First-principles data

1. TiPd7 (I4/mmm), (100) plane strained biaxially by +2.4%, remaining dimensions unchanged: EAM (force field) lowest optical phonon at the zone centre (negative if imaginary) 67.85 cm⁻¹
2. Pt3S4O2 (R3): TASK electron effective mass 0.59 electron masses
3. SnSi7 (Pmm2): r²SCAN volume 21.7 Å³ per atom
4. AuB (P-3m1): r²SCAN density of states within about 0.2 eV of the Fermi level 0.340 states/eV per atom, mean Fermi velocity 8.639 10⁵ m/s, Drude plasma energy (mean over directions) 8.178 eV, Drude plasma energy (in the basal plane) 8.462 eV, Drude plasma energy (along c) 7.576 eV, resistivity times mean free path, ρλ (mean over directions) 7.701 10⁻¹⁶ Ω m²